Computed values

* Hf2TiVN4 (space group R-3m): PBEsol (remark: without LO-TO splitting) highest Γ-point phonon frequency 578 cm^-1
* hafnium zirconium nitride (Hf2ZrN) (space group Pnna): PET-MAD-S 1.6 (machine-learned potential) shear modulus (VRH average) 80.04 GPa, VRH-averaged elastic modulus E 198.8 GPa, polycrystalline Poisson's ratio ν (Hill average) 0.242, longitudinal sound velocity v_l (polycrystalline) 4.636 km s⁻¹, v_t (polycrystal) 2.705 km s⁻¹, Debye temperature from elastic constants 343.8 K
* ordered GaP0.75Sb0.25(010) slab (space group Cm), 7.9 Å thick: HSE06 theoretical smallest direct gap 2.085 eV
* GaHg2AgSe3S (space group Cm): r²SCAN bulk modulus 53 GPa
* AuSnSb (space group P213), (001) surface, 13.3 Å film: WC (remark: doubtful) density of electronic states g(E) within roughly 0.2 eV on either side of the Fermi level 0.334 states/eV per atom
* SnTiS3Se, neutral sulfur-site vacancy (VS) (site 4 of 6) in a sheet, simulation box of 36 atoms: r²SCAN (remark: doubtful) conduction band minimum below the vacuum level 5.40 eV
* ScNiSn intermetallic, thin film exposing the (100) face, approximately 10 Å thick, with Ge on the outermost Sn sites: PBEsol average nearest-neighbor distance 2.530 Å, distance between the outermost atomic planes 8.803 Å, minimum distance d_min from a substitution site to any atom in the rest of the slab 2.326 Å
* Co4Ru3Ge2Si2 (space group P3m1), iron dopant on a ruthenium site (FeRu) (7-fold site), 1 out of 9: r²SCAN density of electronic states g(E) within roughly 0.4 eV on either side of the Fermi level 0.704 states/eV per atom, spin polarization P close to the Fermi level -26.60 %, maximum site-projected spin moment 2.628 μ_B
* ordered Ba0.5Ca0.5O (space group P-6m2): PBEsol volume 16.6 Å3/atom
* Cr23C6 (space group Fm-3m), Cl substituting for C, 1 in 6: PET-OMat-S (machine-learned potential) ΔE_sub 3.48 eV
* ZrCuGa (space group Pnma), (010) surface, 4.1 Å film: HSE06 theoretical band-gap energy 0.00 eV
* CaMg2LaAg4 intermetallic (space group R-3m), neutral lanthanum-site vacancy (VLa), simulation box of 32 atoms: r2SCAN+D3(BJ)+SOC density of electronic states g(E) within roughly 0.4 eV on either side of the Fermi level 0.512 states/eV per atom
* TiTaCo2Al4 intermetallic (space group P4mm): vdW-DF3-opt1 density of electronic states g(E) within roughly 0.4 eV on either side of the Fermi level 0.723 states/eV per atom
* Ag3PSe4 (space group Pmn21), antimony dopant on a silver site (SbAg) (site 1 of 2), 1 out of 12: PBEsol theoretical largest energy gap near the Fermi level 0.662 eV, theoretical E_LUMO − E_HOMO 0.662 eV
* Sr2Rh3PtGa4 intermetallic (space group P-4m2), neutral gallium-site vacancy (VGa) (site 2 of 3), simulation box of 30 atoms: PBEsol density of electronic states g(E) within roughly 0.4 eV on either side of the Fermi level 0.382 states/eV per atom
* AgScBaS2Se(110) slab (space group Cmcm), 7.7 Å thick: PBEsol conduction band minimum below the vacuum level 2.79 eV
* Sr3YZn4 intermetallic (space group P4/mmm): r²SCAN density of electronic states g(E) within roughly 0.4 eV on either side of the Fermi level 0.646 states/eV per atom
* zirconium tantalum nitride (Zr4TaN4) (space group I4/m), (001) slab, 9.2 Å thick: r²SCAN average nearest-neighbor distance 2.198 Å, slab thickness between the outermost nuclei 7.078 Å, min. internuclear distance 2.174 Å
* magnesium nickel oxide (MgNi2O4) (space group I41/amd): r²SCAN maximum site-projected spin moment 0.871 μ_B
* barium osmium fluoride (BaOsF6) (space group R-3), (11-20) slab, 3.7 Å thick: HSE06 maximum site-projected spin moment 1.213 μ_B
* La4Ag3Sn intermetallic (space group I4/mmm), (100) slab, 8.1 Å thick: HSE06 theoretical band-gap energy 0.00 eV
* Rh4Co5 intermetallic (space group I4/mmm): HSE06 theoretical band-gap energy 0.00 eV
* manganese ruthenium cobalt arsenide (Mn3Ru2CoAs3) (space group Amm2), (010) slab, 16.5 Å thick: r²SCAN γ_surf 1.50 J/m^2
* La3IrPt2 intermetallic (space group C2/m), zinc dopant on a platinum site (ZnPt) (site 1 of 2), 1 out of 12: HSE06 density of electronic states g(E) within roughly 0.4 eV on either side of the Fermi level 0.502 states/eV per atom